r2SCAN predicts that S in an interstitial position (Sᵢ) in Al₂Cu (space group I4/mcm) (in equilibrium with H₂S and H₂ at 1 bar each, compound phases excluded) (remark: not checked against measurements) has a base-10 logarithm of the solid solubility of sulfur at 100 °C in atoms per matrix atom of -10.9, a base-10 logarithm of the solid solubility of sulfur at 400 °C in atoms per matrix atom of -7.4 and a base-10 logarithm of the solid solubility of sulfur at 800 °C in atoms per matrix atom of -5.7. r2SCAN+rVV10 on rescaled r2SCAN geometries predicts that interstitial S in NiSi (space group Pnma) (S takes a site of Ni and pushes that atom out, under 1 bar of S2, if no compound forms) (remark: not checked against measurements) has a base-10 logarithm of the solid solubility of sulfur at 100 °C in atoms per matrix atom of -43.5, a base-10 logarithm of the solid solubility of sulfur at 400 °C in atoms per matrix atom of -26.4 and a base-10 logarithm of the solid solubility of sulfur at 800 °C in atoms per matrix atom of -18.4. r2SCAN gives interstitial S in Ir (space group Fm-3m) (under 1 bar of S2, if no compound forms) (remark: not checked against measurements; the small cell strains the interstitial, raising its energy) a base-10 logarithm of the solid solubility of sulfur at 100 °C in atoms per matrix atom of -66.0, a base-10 logarithm of the solid solubility of sulfur at 400 °C in atoms per matrix atom of -39.0 and a base-10 logarithm of the solid solubility of sulfur at 800 °C in atoms per matrix atom of -26.5. PBEsol on rescaled r2SCAN geometries predicts that S trapped at a vacancy in Cu (space group Fm-3m) (vacancies in equilibrium, under 1 bar of S2, if no compound forms) (remark: not checked against measurements) has a base-10 logarithm of the solid solubility of sulfur at 400 °C in atoms per matrix atom of -2.3 and a base-10 logarithm of the solid solubility of sulfur at 800 °C in atoms per matrix atom of -2.7. r2SCAN+rVV10 on rescaled r2SCAN geometries predicts that S in an interstitial position (Sᵢ) in TiSi₂ (space group Fddd) (kick-out configuration with S on the Si site, in equilibrium with 1 bar S₂, provided no compound precipitates) (remark: not checked against measurements) has a base-10 logarithm of the solid solubility of sulfur at 100 °C in atoms per matrix atom of -25.2, a base-10 logarithm of the solid solubility of sulfur at 400 °C in atoms per matrix atom of -16.1 and a base-10 logarithm of the solid solubility of sulfur at 800 °C in atoms per matrix atom of -11.8. PBEsol on rescaled r2SCAN geometries gives interstitial S in W (space group Im-3m) (under 1 bar of S2, if no compound forms) (remark: not checked against measurements) a base-10 logarithm of the solid solubility of sulfur at 100 °C in atoms per matrix atom of -71.1, a base-10 logarithm of the solid solubility of sulfur at 400 °C in atoms per matrix atom of -41.6 and a base-10 logarithm of the solid solubility of sulfur at 800 °C in atoms per matrix atom of -27.8.